Simulation summary

Within r2SCAN+rVV10, Bi23WTe24Se24 (P1) (remark: the magnetic order is undecided) is found to have a largest atomic moment of 1.05 μB, a magnetisation of 0.01 T, a size of the spin polarisation at Fermi level of 5 % and a lead of parallel spins over the best other order of 0.0 meV per magnetic atom.
Within r²SCAN, cubic PtNi4La (F-43m) is found to have a largest atomic moment of 0.60 μB, a magnetisation of 0.30 T, a size of the spin polarisation at Fermi level of 66 % and a lead of parallel spins over the best other order of 13 meV per magnetic atom.
Within r2SCAN+rVV10, monoclinic Gd2K2Sb2Se9 (C2/m) is found to have a largest atomic moment of 7.00 μB, a magnetisation of 0.00 T and a lead of parallel spins over the best other order of -1 meV per magnetic atom.
GdCuIn (P-62m) was studied in r²SCAN, where its largest atomic moment equals 7.21 μB, its magnetisation equals 1.40 T, its size of the spin polarisation at Fermi level equals 21 % and its lead of parallel spins over the best other order equals 7 meV per magnetic atom.
monoclinic MnNi12Ca7O32 (Cm) was studied in r2SCAN+U (remark: the magnetic order is undecided), where its largest atomic moment equals 4.01 μB, its magnetisation equals 0.10 T and its lead of parallel spins over the best other order equals 0.0 meV per magnetic atom.
VFeB (Pnma) was studied in r²SCAN, where its largest atomic moment equals 1.88 μB, its magnetisation equals 0.76 T, its size of the spin polarisation at Fermi level equals 3 % and its lead of parallel spins over the best other order equals 26 meV per magnetic atom.
trigonal FeSiAsO6 (P-31c) was studied in HSE, where its largest atomic moment equals 4.14 μB, its magnetisation equals 0.00 T and its lead of parallel spins over the best other order equals -18 meV per magnetic atom.
MgVSi2O6 (C2/c) was studied in BEEF-vdW, where its largest atomic moment equals 2.19 μB, its magnetisation equals 0.00 T and its lead of parallel spins over the best other order equals -95 meV per magnetic atom.
Within r2SCAN+rVV10, tetragonal CrGaTeO6 (P4_2nm) is found to have a largest atomic moment of 2.39 μB, a magnetisation of 0.00 T and a lead of parallel spins over the best other order of -2 meV per magnetic atom.
Ti4MoCo3 (P4/mmm) was studied in r²SCAN (remark: the magnetic order is undecided), where its largest atomic moment equals 1.46 μB, its magnetisation equals 0.22 T, its size of the spin polarisation at Fermi level equals 28 % and its lead of parallel spins over the best other order equals 3 meV per magnetic atom.
hexagonal CoFe4Th (P-6m2) was studied in r²SCAN, where its largest atomic moment equals 2.73 μB, its magnetisation equals 1.39 T, its size of the spin polarisation at Fermi level equals 56 % and its lead of parallel spins over the best other order equals 90 meV per magnetic atom.
Within r2SCAN+rVV10, tetragonal SnSc8Sb5 (I-4) is found to have a largest atomic moment of 0.42 μB, a magnetisation of 0.18 T, a size of the spin polarisation at Fermi level of 86 % and a lead of parallel spins over the best other order of 26 meV per magnetic atom.
LiLa4NiO8 (Cmmm) was studied in r²SCAN, where its largest atomic moment equals 0.79 μB, its magnetisation equals 0.00 T and its lead of parallel spins over the best other order equals -1 meV per magnetic atom.
trigonal TaTi2O6 (P-31m) was studied in r²SCAN, where its largest atomic moment equals 0.33 μB, its magnetisation equals 0.12 T and its lead of parallel spins over the best other order equals 2 meV per magnetic atom.
Within r²SCAN, GdNi4Al (Cmmm) is found to have a largest atomic moment of 7.04 μB, a magnetisation of 0.99 T, a size of the spin polarisation at Fermi level of 22 % and a lead of parallel spins over the best other order of 6 meV per magnetic atom.
tetragonal Ga3Zr5 (I4/mcm) was studied in r²SCAN, where its largest atomic moment equals 0.39 μB, its magnetisation equals 0.19 T, its size of the spin polarisation at Fermi level equals 24 % and its lead of parallel spins over the best other order equals 6 meV per magnetic atom.